Calculated properties

Q: What does r2SCAN give for the (20-21) surface of PtTi3N2 [P63/mmc]?
A: The E_surf is 1.9 J/m2.

Q: What does r2SCAN give for RbSn4O8 [I4/m]?
A: The V/N is 14 Å³/atom.

Q: What does HSE06 give for WGa15Cu16Se24S8 [P1, #1]?
A: The theoretical bandgap energy is 0.8 eV.

Task: estimate the r2SCAN+U+rVV10 result for Cu2VO3(PO4) [P-1].
Answer: V/N 12 Å³/atom